DFT results

TASK run on V_O with added S near the a-SiO2/a-InGaZnO4 interface, 0.3 Å into the amorphous SiO2 from interface 1 (remark: one site in one model; a metastable level in HSE06; the same calculation in HSE06 missed its lab check) finished: E(+1/0) − EV, with EV of amorphous InGaZnO4 = 0.00 eV
r²SCAN run on N replacing O near the interface of an amorphous Al2O3 layer on amorphous InGaZnO4, 5.2 Å into the amorphous Al2O3 from interface 2, at a site bonded to 3 Al (remark: one site in one model; a metastable level in HSE06; the glass itself may hold the carrier; includes a wider rearrangement of the stack; not converged with the cell's size; an unsure charge correction; the same calculation in HSE06 missed its lab check) finished: E(+3/+2) − EV, with EV of amorphous InGaZnO4 = 0.94 eV
TASK run on interstitial oxygen near the interface between amorphous HfO2 and the underlying amorphous InGaZnO4, 0.0 Å into the amorphous HfO2 from interface 1, bonded to 2 O at charge +2, bonded to 1 Ga + 1 Hf + 1 Zn at charge -2 (remark: one site in one model; a metastable level in HSE06; includes a wider rearrangement of the stack; the defect moves or rebonds away from this site; the same calculation in HSE06 missed its lab check) finished: E(0/-1) − EV, with EV of amorphous InGaZnO4 = 1.90 eV